DFT results

Within r2SCAN, HfZr3Fe8 [No. 160] is found to have a shear modulus of 88.2 GPa, a Young's modulus of 219 GPa, a Poisson ratio of 0.24, a density of 8.40 g/cm³, a hydrostatic bulk modulus of 140 GPa and a universal anisotropy index of 0.10.
Within r2SCAN, FeCo2 [P2/m] is found to have a nearest neighbours (Co–Co) of 2.43 Å and a nearest neighbours (Fe–Co) of 2.43 Å.
Within r2SCAN, ScTaFeRu [No. 216] is found to have a formation energy of -0.32 eV per atom.
LaNiCu11 [No. 12] was studied in r2SCAN, where its permittivity at 633 nm (ε1) equals -10 and its permittivity at 633 nm (ε2) equals 18.
Within r²SCAN+rVV10, C7H16ClN3SSn [No. 2] is found to have a field gradient Vzz (Cl) of 11.0 ×10²¹ V/m², a field gradient's asymmetry (Cl) of 0.10, a quadrupole coupling size (Cl) of 21.8 MHz and a highest NQR line (Cl) of 10.9 MHz.
Y2ScAg [No. 99] was studied in r2SCAN, where its resistivity times mean free path along worst axis equals 50.3 ×10⁻¹⁶ Ω m².
RaThBi2 [No. 166] was studied in r2SCAN, where its r2SCAN gap without the coupling equals 0.33 eV.
Within HSE06, Ba2Ag3US6 [No. 12] is found to have a calculated band gap of 1.97 eV.
Cs2KMgF6 [No. 225] was studied in r2SCAN, where its quadrupole coupling size (K) equals 0.012 MHz, its highest NQR line (K) equals 0.006 MHz, its field gradient Vzz (Mg) equals 0.00 ×10²¹ V/m², its field gradient Vzz (F) equals -2.65 ×10²¹ V/m² and its field gradient's asymmetry (F) equals 0.65.
Within r2SCAN, Rb3Cu8Se6 [No. 12] is found to have an electrons per atom (filled shells, Rb 4p) of 6.0, a band centre from the Fermi level (filled shells, Rb 4p) of -11.88 eV, an electrons per atom (filled shells, Cu 3d) of 9.8, a band centre from the Fermi level (filled shells, Cu 3d) of -2.38 eV, an electrons per atom (filled shells, Se 4p) of 5.0 and a band centre from the Fermi level (filled shells, Se 4p) of -3.51 eV.
Within r2SCAN, recoil-free γ-ray resonance absorption by iridium-193 in Sr6Ir2In [No. 71] is found to have a mean isomer shift against Ir metal of 1.84 mm/s.
C6H10N8O8Zn3 [No. 14] was studied in r²SCAN+rVV10 shifted to the HSE06 gap, where its onset of direct absorption at 1 per μm equals 6.37 eV, its calculated onset above band gap equals 0.15 eV, its onset of direct absorption at 10 per μm equals 7.09 eV, its direct absorption at 589 nm equals 0.00 per μm and its efficiency of an ideal solar cell 0.5 μm thick by direct absorption equals 0.0 %.